[PBEsol] In₃Ga₃Sb₂As₃P (Cm): E_f = -0.2 eV/atom
[HSE06] LaY₂Cd (Pmm2) (remark: doubtful: it includes the strain energy of another functional's geometry): E_f = -0.1 eV/atom
[MS-B86bl] CaFe₂As₂ (Ca122) (P3̄m1) (remark: not the ground state): E_f = -0.4 eV/atom
[r2SCAN] Cs2PtS2 (Immm): E_f = -1.1 eV/atom
[SOGGA11] SrInZn₂Ga (Imm2): E_f = -0.4 eV/atom
[r2SCAN] Au₂Cu₂SnBi (I4mm): E_f = 0.0 eV/atom
[r2SCAN] SrMgPCl (P3m1): E_f = -1.7 eV/atom
[r2SCAN] Rb₃GaF₆ (P1̄): E_f = -3.0 eV/atom
[PBEsol] InAl3Sb2As2 (Cm): E_f = -0.2 eV/atom
[SCAN+rVV10] CaSc2AlO (P4/mmm): E_f = -1.5 eV/atom
[WC] BaCaW2O8 (I-4): E_f = -2.8 eV/atom
[PET-OMat-S (machine-learned potential)] InGaBi₂ (I4̄2d): E_f = 0.0 eV/atom
[SevenNet-l3i5 (machine-learned potential)] Ba₂CdBi₂ (Cmc2₁): E_f = -0.8 eV/atom
[WC] Ca₂SnSe₃ (P3̄m1): E_f = -1.5 eV/atom
[PBEsol] TaTiSi (P6̄2m): E_f = -0.7 eV/atom
[vdW-DF-cx] Cs3AuC4N4 (R3c): E_f = -0.3 eV/atom